Within HSE06@PBE, rhombohedral Tl6TeO6 (R-3) is found to have a calculated direct band gap of 2.442 eV.
monoclinic ordered CdAl1.5Ga0.5S4 (C2) was studied in r²SCAN, where its minimum first-shell distance around Cd equals 2.548 Å and its longest Cd bond length in the first coordination shell equals 2.551 Å.
monoclinic SiGeN2O (P21) was studied in HSE06@PBE, where its calculated direct band gap equals 5.480 eV.
PbSi3C2Ge2 (P3m1) was studied in PBE, where its density of electronic states g(E) within roughly 0.2 eV on either side of the Fermi level equals 0.208 states/eV per atom.
Ga4S3Te3 (C2/m) was studied in LDA (remark: doubtful: it includes the strain energy of another functional's geometry), where its formation energy from the elements equals -0.33 eV/atom.
Within PET-OMat-S (machine-learned potential), Ag2PdSn (Pmmn) is found to have a G_VRH of 20.85 GPa and an isotropic Young's modulus in the Voigt–Reuss–Hill (VRH) scheme of 58.20 GPa.
Within PBE+D3(BJ), trigonal NbWSSe3 (P3m1) (+1% equibiaxial strain in (0001)) is found to have a unit-cell edge length a of 3.344 Å, a c of 12.48 Å, a density of 7.498 g/cm³, an average nearest-neighbour interatomic distance of 2.529 Å, a minimum first-shell distance around Se of 2.558 Å and a longest Se bond length in the first coordination shell of 2.580 Å.
tetragonal SrTiO3 (P4mm) was studied in WC, where its calculated direct band gap equals 2.245 eV. In experiments on SrTiO3 (cubic perovskite), the smallest direct gap is 3.75 eV (Γ-Γ).
Within rigid-ion Morse (force field), orthorhombic MnZnO2 (Pmc21) (-2% equibiaxial strain in (001)) is found to have a cell volume per atom of 12.5 Å³/atom.
3R-MoS2 (+0.75% equibiaxial strain in (0001)) was studied in SevenNet-l3i5+D3(BJ) (machine-learned potential), where its lowest Γ-point phonon frequency excluding acoustic modes (imaginary reported as negative) equals 248.3 cm-1.
Within MACE-MPA-0 (machine-learned potential), LiAg3Cl4 (C2/m) is found to have a bulk elastic modulus of 34 GPa.
BaNd2MnS5 (I4/mcm) was studied in PBE, where its formation energy from the elements equals -2.05 eV/atom.